Calculated properties

Task: estimate the M06-SX result for HfS (P63mc).
Answer: theoretical band gap 0.16 eV